{"compound": "amorphous InGaZnO₄ cooled from the melt at 3 K/ps", "system": "O atom (bonded to 1 In, 2 Ga and 1 Zn; to 1 In, 1 Ga and 1 Zn without the defect; 2.47 Å from the defect) at interstitial H (charge -1; as H on metal; nearest metals In at 1.8 Å, Ga at 2.1 Å, Ga at 2.6 Å, Ga at 2.8 Å and Ga at 2.8 Å)", "method": "LAK on r²SCAN geometries", "remark": "such values missed their lab check; a learned potential made the glass; usually not the lowest form at this charge; includes a lasting rearrangement of the glass", "¹⁷O quadrupole coupling constant (C_Q) [MHz]": 1.67}
{"compound": "amorphous indium gallium zinc oxide with an atomic ratio of In:Ga:Zn = 4:1:1", "system": "O atom (bonded to 3 In; 3.09 Å from the defect) at an O vacancy holding one H (charge +1; as H on metal; the missing O was bonded to 3 In and 1 Zn; nearest metals Zn at 1.9 Å, In at 2.1 Å, In at 2.2 Å, In at 2.4 Å and In at 3.6 Å)", "method": "DFT-r2SCAN", "remark": "such values missed their lab check; a learned potential made the glass", "¹⁷O quadrupole coupling constant (C_Q) [MHz]": 4.97, "EFG asymmetry parameter η": 0.51}
{"compound": "amorphous indium gallium zinc oxide with an atomic ratio of In:Ga:Zn = 2:2:1", "system": "O atom (bonded to 1 In, 1 Ga and 1 Zn; 2.01 Å from the defect) at interstitial H (charge -1; as a hydroxyl; nearest metals Ga at 2.3 Å, Ga at 2.8 Å, In at 2.9 Å, Zn at 2.9 Å and In at 3.3 Å)", "method": "HSE06 on r²SCAN geometries", "remark": "such values missed their lab check; a learned potential made the glass; metals trap two of the electrons, and in HSE06 such forms are almost never as stable as charge +1; includes a lasting rearrangement of the glass; the sign means little, as η is near 1", "¹⁷O quadrupole coupling constant (C_Q) [MHz]": 4.25}